DFT results

Cu (Fm-3m), randomly placed Zr atoms on Cu sites, 12.0 per 100 lattice sites | DFT-PBEsol | root-mean-square displacement of atoms from their ideal lattice positions: 0.25 Å | largest principal strain against the perfect crystal at equal volume, in any cell, uncertain by up to 2 points: 1.9 %
hexagonal ruthenium metal (P6₃/mmc), random substitution of ruthenium by platinum, 3.1 per 100 lattice sites | DFT-PBEsol | root-mean-square displacement of atoms from their ideal lattice positions: 0.02 Å | largest principal strain against the perfect crystal at equal volume, in any cell, uncertain by up to 2 points: 0.1 %
cubic wolfram (Im-3m), random substitution of tungsten by gallium, 3.0 per 100 lattice sites | DFT-PBEsol | root-mean-square displacement of atoms from their ideal lattice positions: 0.02 Å | largest principal strain against the perfect crystal at equal volume, in any cell, uncertain by up to 2 points: 0.1 %
cubic aluminium (Fm-3m), random substitution of aluminum by platinum, 12.0 per 100 lattice sites | DFT-PBEsol | root-mean-square displacement of atoms from their ideal lattice positions: 0.11 Å | largest principal strain against the perfect crystal at equal volume, in any cell, uncertain by up to 2 points: 0.7 %